With HSE06, we obtain for LaZnPO [P4/nmm] an enthalpy of formation of -2.01 eV/atom.
With r2SCAN, we obtain for the (10-10) surface of Ti3GaC2 [P63/mmc] a surface energy per unit area of 2.10 J m⁻².